According to optB88-vdW, a slab cut parallel to the (110) plane of Hf2Au (~9 Å thick) has a D(E) averaged from about 0.2 eV below to about 0.2 eV above EF of 1.337 states/eV per atom.
At the r²SCAN level, a (10-10) film of TaNb2N3 (about 7 Å thick ({11-20} on the underlying hexagonal axes), with C for the outermost N) shows a D(E) averaged from about 0.2 eV below to about 0.2 eV above EF of 0.534 states/eV per atom.
At the GGA-PBE level, Sr2AuC (Cmcm) shows a D(E) averaged from about 0.2 eV below to about 0.2 eV above EF of 0.695 states/eV per atom.
At the GGA-PBEsol level, the (11-20) Ta2Nb2C3 surface (R3m) (7.8 Å thick layer) shows a D(E) averaged from about 0.2 eV below to about 0.2 eV above EF of 0.672 states/eV per atom.
According to PBE+D3(BJ), BiSb3Te6 (Cm) (remark: doubtful) has a D(E) averaged from about 0.2 eV below to about 0.2 eV above EF of 0.064 states/eV per atom.
According to GGA-PBE, the (111) L12 TaCo3 surface (Pm-3m) (10.4 Å thick layer) has a D(E) averaged from about 0.2 eV below to about 0.2 eV above EF of 1.358 states/eV per atom.
According to r²SCAN, the (001) surface of Sr (Im-3m) (11.7 Å film) has a D(E) averaged from about 0.2 eV below to about 0.2 eV above EF of 1.625 states/eV per atom.
According to LDA, a slab cut parallel to the (010) plane of titanium monosilicide (t ≈ 8 Å, outermost Ti atoms replaced with Hf) has a D(E) averaged from about 0.2 eV below to about 0.2 eV above EF of 0.624 states/eV per atom.
According to LDA, Ru2Al3 (I4/mmm) has a D(E) averaged from about 0.2 eV below to about 0.2 eV above EF of 0.271 states/eV per atom.
According to GGA-PBEsol, the (11-20) TiCrC2 surface (R-3m) (7.3 Å thick layer) (remark: doubtful) has a D(E) averaged from about 0.2 eV below to about 0.2 eV above EF of 0.560 states/eV per atom.
According to LDA, Janus PtSSe (P3m1) (remark: doubtful) has a D(E) averaged from about 0.2 eV below to about 0.2 eV above EF of 0.170 states/eV per atom.
At the GGA-PBEsol level, a slab cut parallel to the (001) plane of cadmium(II) oxide (t ≈ 12 Å, outermost Cd atoms replaced with Cu) shows a D(E) averaged from about 0.2 eV below to about 0.2 eV above EF of 0.701 states/eV per atom.
According to GGA-PBEsol, the (11-20) CoPd surface (P-6m2) (7.9 Å thick layer) has a D(E) averaged from about 0.2 eV below to about 0.2 eV above EF of 1.252 states/eV per atom, a spin polarization near EF of -75.06 % and a maximum local spin moment of 2.000 μB.
According to GGA-PBE, the (110) CoNiSi2 surface (Pmc21) (11.0 Å thick layer) has a D(E) averaged from about 0.2 eV below to about 0.2 eV above EF of 0.491 states/eV per atom.
At the GGA-PBEsol level, TiCrH (Amm2) shows a D(E) averaged from about 0.2 eV below to about 0.2 eV above EF of 0.806 states/eV per atom and an average Fermi velocity of 3.263 10⁵ m/s.
According to SCAN, the (11-20) surface of TaP (P-6m2) (6.6 Å film) has a D(E) averaged from about 0.2 eV below to about 0.2 eV above EF of 0.448 states/eV per atom.
According to WC, the (101) CoNiSi4 surface (P4/mmm) (12.3 Å thick layer) has a D(E) averaged from about 0.2 eV below to about 0.2 eV above EF of 0.260 states/eV per atom.
At the WC level, the (100) FeCoNi surface (I4mm) (4.9 Å thick layer) shows a D(E) averaged from about 0.2 eV below to about 0.2 eV above EF of 1.228 states/eV per atom, a spin polarization near EF of -70.38 % and a maximum local spin moment of 2.914 μB.
According to GGA-PBE, the (10-11) PtNi2 surface (P-3m1) (4.3 Å thick layer) has a D(E) averaged from about 0.2 eV below to about 0.2 eV above EF of 1.717 states/eV per atom, a spin polarization near EF of -65.53 % and a maximum local spin moment of 0.857 μB.
At the GGA-PBE level, Hf2Ag (I4/mmm) shows a D(E) averaged from about 0.2 eV below to about 0.2 eV above EF of 0.423 states/eV per atom and an average Fermi velocity of 4.559 10⁵ m/s.
According to r²SCAN, the (001) TiCu2 surface (Cmcm) (6.5 Å thick layer) has a D(E) averaged from about 0.2 eV below to about 0.2 eV above EF of 0.803 states/eV per atom.
At the GGA-PBEsol level, the (10-10) surface of SrCaMg4 (P63mc) (16.5 Å film) shows a D(E) averaged from about 0.2 eV below to about 0.2 eV above EF of 0.796 states/eV per atom.
According to LDA, an ultrathin sheet of CrPt3Se8 (P2/m) (1-layer) has a D(E) averaged from about 0.2 eV below to about 0.2 eV above EF of 0.514 states/eV per atom, a spin polarization near EF of 50.00 % and a maximum local spin moment of 2.490 μB.
At the GGA-PBE level, RuCuAl4 (R-3m) shows a D(E) averaged from about 0.2 eV below to about 0.2 eV above EF of 0.372 states/eV per atom.